Calculated properties

Crystal, Space group, Case, Method, Remark, Result
M-phase (P21/c) ZrO2 (001) film with 6 layers of metal ions and vacuum on both sides, -, "2×1 cell, bare, 2 Sm_Zr + 1 V_O per 54 Å² cell, dopants in the second cation layer", r²SCAN+rVV10, not checked against measurements; includes a lasting rearrangement of the host, mean change on doping in the bond vectors of cation layer 1 (counted from the face near the dopants) 0.74 Å; mean change on doping in the bond vectors of cation layer 2 (counted from the face near the dopants) 0.46 Å; mean change on doping in the bond vectors of cation layer 3 (counted from the face near the dopants) 0.09 Å; mean change on doping in the bond vectors of cation layer 4 (counted from the face near the dopants) 0.03 Å; mean change on doping in the bond vectors of cation layer 5 (counted from the face near the dopants) 0.01 Å; mean change on doping in the bond vectors of cation layer 6 (counted from the face near the dopants) 0.01 Å
"hydroxylated α-cristobalite SiO2(101) (single silanols, 4.9 OH/nm²)", -, "band of the Si-O stretch of OH bonded to Si and Zr (one mode per cell) at the reacting site before the step Zr-O-H* + HfCl4 → Zr-O-HfCl3* + HCl (earlier: ZrCl4 binds at O-H and loses Cl as HCl, then H2O replaces the grafted group's Cl with OH, releasing HCl (three times)), 1.6 nm² supercell", r²SCAN+rVV10, not checked against measurements, "infrared intensity (per cell, field normal to the surface) 19 km/mol"
HfO2/SiO2/(001) Si heterostructure, -, Hf atom (bonded to 6 O at 1.98 to 2.35 Å; 3.7 Å into the amorphous HfO2 from the SiO2/HfO2 interface nearest the channel's lower face) in a stack, PBEsol ΔSCF on HSE06 geometries, atoms' shifts narrowly missed their lab check; one small model of the interface; a final state kept from drawing electrons into an empty level; the frozen core made Hf's shifts 21% too large in test molecules, core-level Hf 4f binding-energy shift (relative to the mean line inside the amorphous HfO2) -0.23 eV; initial-state part of the Hf 4f shift (relative to the mean line inside the amorphous HfO2) -0.24 eV; final-state (screening) part of the Hf 4f shift (relative to the mean line inside the amorphous HfO2) 0.01 eV
Sc at the Σ9 (114)[1-10] symmetric tilt grain boundary in bcc Mo, -, "substituting for Mo, 1.19 solute atoms per nm²", r²SCAN, -, "shortest Sc-Mo distance 2.82 Å; Bader charge of the Sc solute 1.54 e; expansion normal to the boundary, relative to the clean one 0.05 Å"
reaction Ni(Me-amd)2* → Ni(CH3NC(CH3)NCH2)(Me-amd)* + H* on Al/Ni-terminated NiAl(110) precovered with 21.9 Ni per nm², -, "1.64 nm² cell, Me-amd: N,N'-dimethylacetamidinate", harmonic transition-state theory on optB88-vdW//rev-vdW-DF2, "the same calculation in rev-vdW-DF2 missed its lab check on clean surfaces' barriers; the program warned about an electronic state; may be too fast, as any rise to the separated fragments isn't counted", log10 of the reaction probability per collision from the gas (300 °C) 0.0
cubic cobalt monosilicide, P2_13, "anti-site disordering, long-range order parameter S = 0.90 (S = 1 fully ordered, S = 0 fully random), ferromagnetic starting moments", LDA on PBEsol geometries, -, density of states at the Fermi level 0.40 states/(eV atom); energy above the perfect crystal 0.126 eV/atom
monoclinic hafnium oxide, -, "Br atom occupying an O lattice site (Br_O), charge +2, spin 1/2, on the O site with 3 Hf at a mean 2.08 Å, about C1 symmetry, nucleus: O with 3 Hf at 2.08 to 2.14 Å, 5.29 Å from the atom with the most spin", HSE06, this charge is never the stable one, net p spin on the atom (in its PAW sphere) 0.019 electrons
decomposition of CH3OH* to CH2OH* + H* over Ru(10-15) in the presence of coadsorbed cyclopentadienyl (Cp) at 1.8 nm⁻², -, 1.69 nm² surface supercell, rev-vdW-DF2, "this method missed its lab check on clean surfaces' barriers; the barrier may be too high, as the path starts above the reactants' lowest state; the clean surface's cell may differ in width", "energy of the transition state less that on the clean surface, both relative to the gas 0.48 eV"
amorphous In-Ga-Zn-O (In:Ga:Zn = 3:1:2), -, "mean spectrum of 8 random O atoms, no defects, quench #5, broadening = 1 eV, energy calibrated to expt. ZnO peak", r²SCAN with half a core hole, such values missed their lab check; a learned potential made the glass, onset of the O K-edge absorption (where the cross-section reaches 0.25 Mb) 531.58 eV; centroid of the O K-edge absorption (over 528 to 548 eV) 538.73 eV; peak energy of the O K-edge absorption (1st of 2 peaks) 535.0 eV; peak energy of the O K-edge absorption (2nd of 2 peaks) 537.3 eV
amorphous Ga2O3, -, "Ga atom (bonded to 4 O; 3.24 Å from the defect) at an O vacancy holding one H (charge -1; as H on metal; the missing O was bonded to 3 Ga; nearest metals Ga at 1.9 Å, Ga at 1.9 Å, Ga at 2.0 Å, Ga at 2.6 Å and Ga at 3.2 Å)", HSE06 on r²SCAN geometries, such values missed their lab check; a learned potential made the glass; metals trap two of the electrons, quadrupole coupling C_Q of ⁷¹Ga 7.2 MHz
α-In2Se3-type monolayer of Ga2SSe2 (S-Ga-Se-Ga-Se from the bottom), -, "relaxed from a polar start, tetrahedral metal below and octahedral metal above", PBEsol with spin-orbit coupling, not checked against measurements, valence band maximum relative to the vacuum above (at 0.28 of the way from Γ to M) -5.854 eV; conduction band minimum relative to the vacuum above (at Γ) -5.179 eV
cubic nickel disilicide, Fm-3m, "Ga atom occupying a Ni lattice site (Ga_Ni), element-rich limits at μ_i = μ_i(pure element) or where a vacancy formation energy reaches zero, other compounds neglected", optB86b-vdW on r²SCAN geometries, not checked against measurements, "solution energy (Ni-rich, Ga from bulk Ga) 3.24 eV; solution energy (Si-rich, Ga from bulk Ga) 2.26 eV"
theta-Al2O3, C2/m, "Zn migration by the interstitial mechanism, path: the lowest for long-range travel along one line, charge 0", r²SCAN, a rival form or path lies close; not checked against measurements, migration barrier at a hydrostatic volume change of -1.5% 0.576 eV; migration barrier at a hydrostatic volume change of +1.5% 0.402 eV; migration barrier at -2% biaxial strain in the (001) plane 0.625 eV; migration barrier at +2% biaxial strain in the (001) plane 0.361 eV; migration barrier at -1% strain under uniaxial stress along [100] 0.524 eV; migration barrier at +1% strain under uniaxial stress along [100] 0.446 eV
cubic yttrium oxide, -, "Zn atom occupying an Y lattice site (Zn_Y), charge -2, spin 1/2, on the Y site with 6 O at a mean 2.28 Å, about C1 symmetry, nucleus: Y with 6 O at 2.29 to 2.32 Å, 3.12 Å from the atom with the most spin", DD-PBE0 on HSE06 geometries, this charge is never the stable one, net spin on the atom (in its Voronoi cell) 0.089 electrons
aluminum nitride, -, "B–S complex (B_Al–S_N), charge -1, Cs symmetry, atom: the defect's B, with 3 N and 2 Al as neighbours", r²SCAN, -, "single-atom (Einstein) wavenumber (stiffest axis, with all other atoms held) 684 cm-1; single-atom (Einstein) wavenumber (middle axis, with all other atoms held) 594 cm-1; single-atom (Einstein) wavenumber (softest axis, with all other atoms held) 556 cm-1; single-atom (Einstein) wavenumber (stiffest axis, with all other atoms held, 72-site cell, one k-point) 686 cm-1"
4H-SiC, P63mc, "N on C's site next to interstitial N, 4H polytype, charge +1, Cs symmetry, atom: the defect's N nearest to Si, with 4 Si as neighbours", r²SCAN, -, "single-atom (Einstein) wavenumber (stiffest axis, with all other atoms held) 724 cm-1; single-atom (Einstein) wavenumber (middle axis, with all other atoms held) 613 cm-1; single-atom (Einstein) wavenumber (softest axis, with all other atoms held) 571 cm-1"